| Formula | Symmetry | Theory | Transverse speed of sound in a polycrystal [km/s] | Elastic Debye temperature [K] |
|---|---|---|---|---|
| CsRbLi₂Cd₂Te₄ | C222 | PET-OMat-S (machine-learned potential) | 1.369 | 139.7 |
| Ta3TiRh4Cu16 | P-43m | PET-OMat-S (machine-learned potential) | 2.550 | 362.7 |
| Ca₃ScNBiSb | C2/c | PET-OMat-S (machine-learned potential) | 2.625 | 296.3 |
| HfTiNi2SiGe | Cm | SevenNet-l3i5 (machine-learned potential) | 2.375 | 319.2 |
| RuTlTeO6 | P312 | DFT (PBEsol) | 2.100 | 289.7 |
| Ti₃VMoC₅ | Cm | DFT (r2SCAN) | 6.026 | 923.9 |
| Sc₆Ru₄Ir | Imm2 | DFT (r2SCAN) | 2.385 | 306.5 |
| Zr₆ON | P312 | MACE-MPA-0 (machine-learned potential) | 2.855 | 361.9 |
| ZnGeSbP | I2₁2₁2₁ | DFT (PBEsol) | 2.622 | 302.8 |
| YLu₂Au₅ | Amm2 | DFT (PBEsol) | 1.663 | 202.1 |
| Ba₂HfOS₃ | Immm | DFT (PBEsol) | 2.585 | 299.6 |
| HfZr₃Ni₄Ga₂Sb₂ | C2 | SevenNet-l3i5 (machine-learned potential) | 2.131 | 269.8 |
| Be₂Zn₄TeSe₅ | Cm | PET-OMAD-S+D3(BJ) (machine-learned potential) | 2.402 | 290.8 |
| Fe₃Co₂Ni | P4mm | DFT (PBEsol) | 2.435 | 369.7 |
| CaPdPtAu₄ | I4̄m2 | MACE-MPA-0 (machine-learned potential) | 1.415 | 177.8 |
| Cu₄AlGa₃O₈ | C2/m | SevenNet-l3i5 (machine-learned potential) | 3.172 | 475.6 |